DFT results

crystal & symmetry & theory & result \\
\hline
Ra2AmSbO6 & R-3m & r²SCAN & mean net atomic charge of Ra from Bader analysis 1.62 e; mean net atomic charge of Am from Bader analysis 2.05 e; mean net atomic charge of Sb from Bader analysis 3.00 e; mean net atomic charge of O from Bader analysis -1.38 e \\
monoclinic sodium manganese oxide (NaMnO$_{4}$) & No. 14 & r²SCAN & density-of-states mass of conduction electrons 5.1 m_e; N$_{c}$ at 300 K 2.9e+20 cm^-3; energy difference between the first and second conduction bands 0.00 eV; m$_{h}$* 14 m_e; density of states effective mass of holes 15 m_e; effective density of states for holes at T = 300 K 1.5e+21 cm^-3 \\
La6Ni6P17 & I-43m & r²SCAN & La 5d orbital occupancy per atom 2.0; occupied La 5d band centre relative to E$_{F}$ -3.21 eV; La 4f orbital occupancy per atom 0.2; occupied La 4f band centre relative to E$_{F}$ -1.87 eV; Ni 3d orbital occupancy per atom 8.8; occupied Ni 3d band centre relative to E$_{F}$ -2.37 eV \\
hexagonal Sr-Pd-Zn compound SrPdZn & No. 194 & r²SCAN & width of the hyperbolic frequency range 0.00 eV; average interband contribution to Im(ε) in the 800–2500 nm range 18 \\
tetragonal cesium rubidium chromium oxide (CsRb$_{2}$CrO$_{4}$) & No. 121 & r2SCAN+U & EFG tensor eigenvalue V$_{zz}$ for Cs -10.9 ×10²¹ V/m²; η$_{Q}$(Cs) 0.00; abs(C$_{Q}$) for Cs 0.904 MHz; maximum cesium nuclear quadrupole resonance (NQR) frequency 0.194 MHz; EFG tensor eigenvalue V$_{zz}$ for Rb 10.1 ×10²¹ V/m²; η$_{Q}$(Rb) 0.00 \\
orthorhombic Fr-Mg-Sn compound Fr$_{2}$MgSn & No. 63 & r²SCAN & mean atoms-in-molecules (AIM) basin volume for Fr 51.2 Å3; mean atoms-in-molecules (AIM) basin volume for Mg 20.8 Å3; mean atoms-in-molecules (AIM) basin volume for Sn 77.1 Å3 \\
cubic La-Ni-Al compound La$_{3}$Ni$_{4}$Al$_{4}$ & No. 217 & r²SCAN & density of states at the Fermi level 0.53 per eV per atom \\
tetragonal calcium platinum zinc germanide (Ca$_{2}$Pt$_{3}$ZnGe$_{4}$) & No. 115 & r²SCAN & L* (CIELAB colour) 78; CIELAB red-green coordinate a* 1; b* value 11; chroma C* 11 \\
triclinic W-Mo compound WMo$_{2}$ & No. 2 & r²SCAN & closest Mo–Mo contact distance 2.73 Å; W–Mo nearest-neighbor distance 2.73 Å \\
SrBiGaS4 & P21/m & HSE06 & calculated VBM–CBM gap 2.43 eV \\
triclinic CuCd$_{2}$(AsO$_{4}$)$_{2}$ & No. 2 & r2SCAN+U & Cu 3d orbital occupancy per atom 9.2; occupied Cu 3d band center relative to the valence band maximum -3.28 eV; Cd 4d orbital occupancy per atom 9.9; occupied Cd 4d band center relative to the valence band maximum -6.24 eV; As 4s orbital occupancy per atom 0.5; occupied As 4s band center relative to the valence band maximum -8.64 eV \\
orthorhombic Mn(OH)Cl & No. 62 & r2SCAN+U+rVV10 & mean net atomic charge of Mn from Bader analysis 1.52 e; mean net atomic charge of O from Bader analysis -1.34 e; mean net atomic charge of H from Bader analysis 0.59 e; mean net atomic charge of Cl from Bader analysis -0.77 e \\